compound	case	method	remark	ε(-1/-2) − E_VBM, GaN [eV]
near-interface V_Ga at SiO2/GaN(1-100)	0.6 Å into the GaN from interface 2, at a site bonded to 3 N + 1 O	TASK	one site in one model; a metastable level in HSE06; a nearby site is lower; a lower state of another sort isn't counted; includes a wider rearrangement of the stack; not converged with the cell's size; the same calculation in HSE06 missed its lab check	1.60